DFT results

Compound, Symmetry, System, Functional, Result
lead monoxide, -, free-standing 2D crystal, HSE06@PBE, computed bandgap 3.53 eV
Ge₅Si, "P2/m, no. 10", -, SevenNet-l3i5 (machine-learned potential), lowest optical phonon frequency at Γ (imaginary shown as negative) 62.51 cm⁻¹